Calculated properties

amorphous SiO$_2$ with 4.1 × 10¹⁴ Si-CH$_3$ groups/cm², etch step (*O)3Si(CH3) + H2O(g) → (*O)2Si(CH3)(OH) + *OH (H2O breaking the Si-O back bond), Si center with bond distances of 1.61, 1.64 and 1.66 Å to O and 1.84 Å to C before reaction, 1.66 Å bond cleaved, 1.45 nm² simulation cell | RPBE//r²SCAN+rVV10 (remark: not checked against measurements; one patch of a glass that a learned potential made; one site of one small amorphous model) | reactant adsorption energy (negative if bound): -0.10 eV | energy of reaction from isolated reactants to product at the most favorable site sampled: -1.13 eV
Cl on O's site in amorphous In-Zn oxide (In:Zn = 1:1), at an O site originally bonded to In at 2.08 Å, In at 2.12 Å, In at 2.15 Å, Fermi level at the conduction band minimum, against ½Cl2 and ½O2 | HISS (remark: a learned potential made the glass; not checked against measurements; one site in one model; may include the glass's own relaxation; includes a lasting rearrangement of the glass) | energy required to form the defect in charge state +1: 1.75 eV